Computed values

r2SCAN with semicore states gives an O atom (bonded to 1 In and 2 Ga at 1.88 to 2.10 Å) in a-InGaZnO4 (cooling rate 3 K/ps) (sample 5, generated by quenching, no defect introduced) (remark: such values missed their lab check; a learned potential made the glass) a ¹⁷O quadrupolar coupling constant C_Q of 5.98 MHz.